Computed values

Rb$_2$MnBr$_4$ (P4/mmm)
functional: r2SCAN+U
crystallographic density D$_x$: 3.28 g/cm³
ΔE vs. competing phases: 96 meV/atom

Sc3B2H4 (R-3m)
functional: GGA-PBE
crystallographic density D$_x$: 3.20 g/cm³
ΔE vs. competing phases: 44 meV/atom
E$_{coh}$ per atom: 4.46 eV per atom
DOS at the Fermi level: 0.26 per eV per atom

LiLaAg$_2$Sb$_2$ (P-3m1)
functional: GGA-PBE
crystallographic density D$_x$: 7.04 g/cm³
ΔE vs. competing phases: -6 meV/atom
E$_{coh}$ per atom: 3.35 eV per atom
DOS at the Fermi level: 0.03 per eV per atom

AgHgVO4 (C2)
functional: GGA-PBE
crystallographic density D$_x$: 6.68 g/cm³
ΔE vs. competing phases: 34 meV/atom
E$_{coh}$ per atom: 4.21 eV per atom

ReZn (R-3m)
functional: r²SCAN
crystallographic density D$_x$: 14.49 g/cm³
E$_{coh}$ per atom: 4.50 eV per atom
DOS at the Fermi level: 0.38 per eV per atom

Sm$_3$O$_3$I$_2$Cl (Cmme)
functional: GGA-PBE
crystallographic density D$_x$: 5.33 g/cm³
ΔE vs. competing phases: 5 meV/atom

rubidium hexafluoroniobate (Fm-3m)
functional: r²SCAN
crystallographic density D$_x$: 2.31 g/cm³
E$_{coh}$ per atom: 4.94 eV per atom

Rb3Sb7 (P63)
functional: r²SCAN
crystallographic density D$_x$: 3.85 g/cm³
ΔE vs. competing phases: 23 meV/atom
E$_{coh}$ per atom: 2.36 eV per atom

Zr(TeO$_3$)$_2$ (P2$_1$/c)
functional: GGA-PBE
crystallographic density D$_x$: 4.21 g/cm³
ΔE vs. competing phases: 12 meV/atom
E$_{coh}$ per atom: 5.11 eV per atom

rubidium iodate (R3m)
functional: GGA-PBE
crystallographic density D$_x$: 4.31 g/cm³
ΔE vs. competing phases: -133 meV/atom
E$_{coh}$ per atom: 3.21 eV per atom
measured: density = 4.56 g/cm³

MgFeF$_6$ (C2)
functional: r2SCAN+U
crystallographic density D$_x$: 3.56 g/cm³
ΔE vs. competing phases: 39 meV/atom

LaTiNbO$_6$ (C2)
functional: r²SCAN
crystallographic density D$_x$: 5.27 g/cm³
ΔE vs. competing phases: 14 meV/atom
E$_{coh}$ per atom: 6.95 eV per atom

Ba$_3$I$_5$Cl (C2/m)
functional: GGA-PBE
crystallographic density D$_x$: 3.93 g/cm³
ΔE vs. competing phases: 17 meV/atom
E$_{coh}$ per atom: 3.47 eV per atom

NaAgMoO$_4$ (C2/m)
functional: r²SCAN
crystallographic density D$_x$: 4.65 g/cm³
ΔE vs. competing phases: 10 meV/atom
E$_{coh}$ per atom: 4.76 eV per atom

RbNaHfF$_6$ (P4/nmm)
functional: r²SCAN
crystallographic density D$_x$: 4.18 g/cm³
ΔE vs. competing phases: 11 meV/atom
E$_{coh}$ per atom: 5.17 eV per atom

TmIr$_3$B$_4$ (P6$_3$/m)
functional: GGA-PBE
crystallographic density D$_x$: 14.53 g/cm³
ΔE vs. competing phases: 8 meV/atom
DOS at the Fermi level: 0.11 per eV per atom

cubic rubidium nickel fluoride (Pm-3m)
functional: r2SCAN+U
crystallographic density D$_x$: 4.92 g/cm³
ΔE vs. competing phases: -26 meV/atom
measured: RbNiF3 (6H, P63/mmc): density = 4.74 g/cm³ (powder, X-ray density, X-ray diffraction)

Na$_3$Fe$_5$O$_9$ (P-1)
functional: r2SCAN+U
crystallographic density D$_x$: 4.43 g/cm³
ΔE vs. competing phases: 54 meV/atom

SrCoN (P4$_2$/mmc)
functional: r²SCAN
crystallographic density D$_x$: 5.26 g/cm³
E$_{coh}$ per atom: 4.35 eV per atom
DOS at the Fermi level: 0.06 per eV per atom

RbNa$_2$Au$_3$Te$_3$ (R-3c)
functional: r²SCAN
crystallographic density D$_x$: 6.44 g/cm³
ΔE vs. competing phases: 43 meV/atom
E$_{coh}$ per atom: 2.86 eV per atom

NaMn$_2$SbO$_6$ (C2/m)
functional: r²SCAN
crystallographic density D$_x$: 4.32 g/cm³
ΔE vs. competing phases: 91 meV/atom
E$_{coh}$ per atom: 4.54 eV per atom

NaMnOF (P3m1)
functional: r2SCAN+U
crystallographic density D$_x$: 3.56 g/cm³
ΔE vs. competing phases: 117 meV/atom

CeNi$_3$Cd$_2$ (R3m)
functional: r²SCAN
crystallographic density D$_x$: 9.14 g/cm³
E$_{coh}$ per atom: 3.51 eV per atom
DOS at the Fermi level: 0.759 per eV per atom

D019 ZrNi$_3$ (P6$_3$/mmc)
functional: GGA-PBE
crystallographic density D$_x$: 8.42 g/cm³
ΔE vs. competing phases: -33 meV/atom
E$_{coh}$ per atom: 5.59 eV per atom
DOS at the Fermi level: 0.37 per eV per atom
measured: density = 8.3 g/cm³

KZnP (P6$_3$/mmc)
functional: GGA-PBE
crystallographic density D$_x$: 3.01 g/cm³
ΔE vs. competing phases: -96 meV/atom
E$_{coh}$ per atom: 2.30 eV per atom

LiAgS (Fddd)
functional: r2SCAN+rVV10
crystallographic density D$_x$: 4.70 g/cm³
ΔE vs. competing phases: 33 meV/atom
E$_{coh}$ per atom: 3.40 eV per atom

Ca$_8$Ni (P-3m1)
functional: GGA-PBE
crystallographic density D$_x$: 1.82 g/cm³
ΔE vs. competing phases: 4 meV/atom
E$_{coh}$ per atom: 2.26 eV per atom
DOS at the Fermi level: 0.87 per eV per atom

KCoN (P4$_2$/mmc)
functional: r²SCAN
crystallographic density D$_x$: 3.26 g/cm³
E$_{coh}$ per atom: 3.39 eV per atom

TlMnRhSe$_3$ (Cmcm)
functional: r²SCAN
crystallographic density D$_x$: 7.25 g/cm³
ΔE vs. competing phases: 77 meV/atom
E$_{coh}$ per atom: 3.63 eV per atom

ZnCoSeS (I2$_1$2$_1$2$_1$)
functional: r²SCAN
crystallographic density D$_x$: 4.80 g/cm³
ΔE vs. competing phases: 37 meV/atom
E$_{coh}$ per atom: 3.56 eV per atom

MnPt6In (Fm-3m)
functional: r²SCAN
crystallographic density D$_x$: 17.80 g/cm³
ΔE vs. competing phases: 22 meV/atom
E$_{coh}$ per atom: 5.42 eV per atom
DOS at the Fermi level: 0.93 per eV per atom

HgCdS$_2$ (P3m1)
functional: r2SCAN+rVV10
crystallographic density D$_x$: 6.18 g/cm³
ΔE vs. competing phases: 25 meV/atom
E$_{coh}$ per atom: 2.55 eV per atom